DFT results

A Ga atom (bonded to 4 O; 3.07 Å from the defect) at an O vacancy (charge +2; the missing O was bonded to 2 Ga and 1 Zn; nearest metals Zn at 2.8 Å, Ga at 3.0 Å, Ga at 3.1 Å, Ga at 3.1 Å and Zn at 3.1 Å) in amorphous InGaZnO4 of low density (5.24 g/cm³) was studied in LAK on r2SCAN geometries (remark: such values missed their lab check; a learned potential made the glass; includes a lasting rearrangement of the glass), where its quadrupole coupling C_Q of ⁷¹Ga equals 22.4 MHz.